DFT results

crystal	symmetry	case	method	remark	result
Mo(110) slab with a p(2×1) array of O adatoms in threefold-coordinated hollows (½ monolayer)	-	O atom (in CO; bonded to C) of reacted tricarbonyl(2,3-dimethylbutadiene)ruthenium (split into C8H10O2Ru (on Mo and O) and CO (on Mo)), coverage = 0.89/nm2	RPBE ΔSCF on r2SCAN+rVV10 geometries	its lab check passed, but had no case like this; other products may be lower	E_B(O 1s) (E_F = 0, calibrated to one experimental line) 531.32 eV
reaction CH₃CC* + O* → CH₂CC* + OH* on the Cu(111) surface	-	-	rev-vdW-DF2	not checked against measurements	ΔE of reaction with adsorbates at infinite separation 0.11 eV
1 ML H(fcc)/Ru(0001)	-	C atom (in C4HF6; bonded to 3 F and C) of reacted hexafluorobutadiene (turned into C4HF6 (with H from the slab, on Ru)), coverage = 0.99/nm2	r2SCAN+rVV10	other products may be lower	minimum C–F bond length 1.34 Å; longest C–F bond length 1.35 Å; bond distance R(C–C) 1.52 Å; height along the surface normal, measured from the adsorbate-free slab's topmost heavy atom 3.3 Å
3-layer stack of InSe in AbbA CaaC AbbA stacking	-	stacking listed bottom to top, anions in uppercase	rev-vdW-DF2	not checked against measurements	interplanar spacing across the van der Waals gap between layers 1 and 2 from the bottom 3.009 Å; interplanar spacing across the van der Waals gap between layers 2 and 3 from the bottom 3.009 Å
the gas-phase dissociative ionization e⁻ + TiMe3 → TiMe2⁺ + CH3 + 2 e⁻	-	-	ωB97M-V//ωB97X-D3(BJ)	not checked against measurements	thermochemical onset at 0 K 9.38 eV
Al₂O₃ (amorphous, bare surface)	-	HfCl4 adsorbed, cell footprint 1.11 nm², gas pressure set to 10 Pa	transition-state theory on ωB97M-V//r2SCAN+rVV10	not checked against measurements; one patch of a glass that a learned potential made	base-10 logarithm of the equilibrium fractional coverage of the intact adsorbate at 250 °C, without reactions 0.0
short-circuited capacitor of tetragonal P4mm KNbO₃(001) with Ru-terminated RuAl(001) electrodes	-	thickness 17 cation planes, terminated by KO, RuAl in the CsCl structure strained to match the ferroelectric, abrupt junctions, single-domain state	r2SCAN+rVV10	not checked against measurements	bulk ⟨Δz⟩ (mean out-of-plane polar cation–anion offset) 0.14 Å
monoclinic HfO2	P21/c	Ti on Hf's site next to interstitial O, charge 0, at a 3-fold site of O, C1 symmetry, local vibrational mode: the only one, mainly a stretch of O-O	RPBE at r2SCAN's lattice	its lab check passed, but had no case like this	ω_harm 860 cm^-1
a-In–Ga–Zn–O with cation ratio In:Ga:Zn = 10:1:1	-	O atom (bonded to 3 In and 1 Zn; 2.79 Å from the defect) at interstitial H (charge -1; as H on metal; nearest metals In at 1.9 Å, In at 1.9 Å, In at 2.4 Å, Zn at 2.7 Å and In at 3.0 Å)	r2SCAN meta-GGA	not checked against measurements; a learned potential made the glass; usually not the lowest form at this charge; without the cell's charged background, about 0.2 eV higher per unit of positive charge; with the core hole its sign may differ	O 1s binding energy shift without final-state effects, relative to the O average in the defect-free film -0.30 eV; initial-state O 1s core-level binding energy shift relative to the same atom in the defect-free structure 0.00 eV
CH3CH2C adsorbed on Al-terminated θ-CuAl2(001)	-	-	rev-vdW-DF2	-	total net Bader charge summed over the adsorbate atoms -1.98 e; work function change upon adsorption at one adsorbate per 1.46 nm² -0.05 eV; upper end of the adsorbate's harmonic vibrational spectrum 2992 cm^-1
the reaction Co(EtCp)* → Co(cyclo[C(CHCH3)CHCHCHCH])* + H* on Al/Co-terminated CoAl(110)	-	-	harmonic transition-state theory on rev-vdW-DF2	this method missed its lab check on barriers; the program warned about an electronic state	log10 of the forward rate constant in s⁻¹ at 200 °C 7.2; log10 of the forward rate constant in s⁻¹ at 300 °C 8.2; log10 of the forward rate constant in s⁻¹ at 400 °C 8.9; log10 of the reverse rate coefficient in s⁻¹ per surface site at 300 °C, for unit coverages of the reacting species 5.5
decomposition of adsorbed CH₂CH to adsorbed CH₂ and adsorbed CH on Ni/Si-terminated NiSi(111)	-	-	r2SCAN+rVV10//rev-vdW-DF2	the same calculation in rev-vdW-DF2 missed its lab check; the barrier may be too low, as DFT didn't follow the whole path	forward activation barrier from the adsorbed reactant 1.98 eV
Mo–Os pair (neutral atoms, isolated)	-	lowest state found, impact parameter b = 0, vs. E_cm	scalar-relativistic CCSD(T)	not checked against measurements; less sure, as one determinant describes the pair poorly	minimum internuclear distance at a collision energy of 300 eV 0.945 Å
solid Hf(C5Me5)(iPr-famd)Cl2	-	molecular crystal, space group P212121, 4 formula units per primitive cell, hypothetical packing copied from the Zr analogue, an ordered model of a disordered crystal	rev-vdW-DF2	this method missed its lab check on differences between like compounds; this functional's sublimation energies depend on the pseudopotentials	vibrationless sublimation energy Δ_subE at 0 K 132.8 kJ mol⁻¹; enthalpy of sublimation at 298 K, estimated as the static sublimation energy minus 2RT 127.9 kJ mol⁻¹; rigid-molecule static sublimation energy (in-crystal molecular geometry) 138.1 kJ mol⁻¹; negative of the intramolecular strain energy in the crystal -5.3 kJ mol⁻¹
pristine W(110)	-	reaction SiH3(NiPr2) → SiH2(NiPr2)* + H* (SiH3(NiPr2) = (diisopropylamino)silane) at a full inhibitor layer of aniline (bound by aniline → C6H6N* + ½ H2; 2.0 per nm²), cell footprint 1.48 nm², gas pressure set to 10 Pa	transition-state theory on rev-vdW-DF2//r2SCAN+rVV10	not checked against measurements; with estimated vibrations	log10 of the forward rate constant from the adsorbed state (s⁻¹) at 250 °C 12.7
H-covered Si(110)	-	reaction SnCl2(g) + H* → SnHCl2* (insertion in a surface bond) at a surface Si atom, 1.25 nm² cell	HSE06-D3(BJ)//r2SCAN+rVV10 with a CCSD(T) cluster correction	not checked against measurements	E_a (from the adsorbed state) 1.76 eV; TS energy relative to isolated reactants 1.13 eV; E_a,rev 1.62 eV; overall ΔE‡ (greatest rise from any state to any that follows it) 1.76 eV
amorphous SiO₂ with 4.1 OH/nm²	-	Si3H8 adsorbed, surface cell area 1.45 nm²	transition-state theory on r2SCAN+rVV10	not checked against measurements; one patch of a glass that a learned potential made; the slab has a lower form	E_a(molecular desorption, 250 °C) in the Arrhenius rate law 0.53 eV; log10 A (s⁻¹), molecular desorption, 250 °C 17.1; log10[k_des,mol (s⁻¹)] at 150 °C 10.8; log10[k_des,mol (s⁻¹)] at 250 °C 12.0; log10[k_des,mol (s⁻¹)] at 350 °C 12.8
one Nb atom on free-standing monolayer h-BN with a 21.8° tilt boundary of pentagons and heptagons, with B-B bonds	-	at the transition state for passing through	r2SCAN+rVV10	-	Δz from the sheet mid-plane (positive upward) 0.21 Å; net Bader charge of Nb 1.38 e; local magnetic moment on the Nb atom from Hirshfeld partitioning 0.82 μ_B; total magnetisation 1 μ_B; shortest niobium–nitrogen distance 1.97 Å; shortest niobium–boron distance 2.04 Å
β-Si₃N₄(0001) with surface group densities of 6.0 nm⁻² (OH) and 6.0 nm⁻² (NH)	-	reaction O-H* + Ru(EtCp)2 → O-Ru(EtCp)* + EtCpH (Ru(EtCp)2 = bis(ethylcyclopentadienyl)ruthenium) at a full inhibitor layer of (dimethylamino)trimethylsilane (bound by SiMe3(NMe2) + H* → SiC3H9* + C2H7N; 2.0 per nm²), surface cell area 1.50 nm²	HSE06-D3(BJ)//r2SCAN+rVV10	not checked against measurements; the slab has a lower form	ΔE_rxn (separated reactants → adsorbed products) 2.69 eV; reaction energy from the separated reactants to the separated products 2.72 eV
reduced-density amorphous InGaZnO₄ (ρ = 4.75 g cm⁻³)	-	O atom (bonded to 2 Ga and 1 Zn at 1.85 to 2.11 Å), pristine structure from quench run 2	r2SCAN meta-GGA	such values missed their lab check; a learned potential made the glass	oxygen-17 quadrupolar coupling C_Q 5.20 MHz; η_Q 0.65
interstitial O₂ molecule in amorphous In-Ga-Zn oxide (In:Ga:Zn = 5:1:3)	-	at a site beside a void where it rests at charge 0 as a triplet O2 molecule, with O bonded to Zn at 2.47 Å, In at 2.64 Å, and O bonded to Zn at 2.40 Å	r2SCAN meta-GGA	a learned potential made the glass; not checked against measurements, and a related check on crystals missed; one site in one model; in a larger cell the conduction band may take its electrons	charge-state transition level (0/2-) under the CBM 0.46 eV
unsupported (001) thin film of β-phase (C2/m) Ga₂O₃ with a thickness of 6 cation layers	-	12.2 × 3.0 × 5.8 Å cell setting, 2×1 lateral supercell, uptake of 2 NH₃ per 37 Å² of each surface	one-shot HSE06 on r2SCAN+rVV10 orbitals and geometries	this method missed its lab check; sensitive to the arrangement of H; the k-mesh can miss a band edge	ionisation energy I from bulk E_v at the face with higher E_vac 7.37 eV; bulk-referenced ionization potential on the side with the lower vacuum level 6.94 eV
disilicon dinitride oxide	Cmc2₁	Ar in an interstitial position	HSE06 hybrid DFT	this charge state isn't settled	shortest Ar–O separation, defect charge 0 2.53 Å; shortest Ar–O separation, defect charge -2 2.54 Å
the reaction Ni(iPr-dad)2(g) + Si2H6(g) → NiSi2(s) + 4 CH3C(CH2)NH2(g) + 2 C2H4(g) + H2(g)	-	iPr-dad: 1,4-diisopropyl-1,4-diazabutadiene	ωB97M-V with measured sublimation enthalpies and rev-vdW-DF2's formation energy of the solid	this method missed its lab check	reaction enthalpy at 298 K -0.47 eV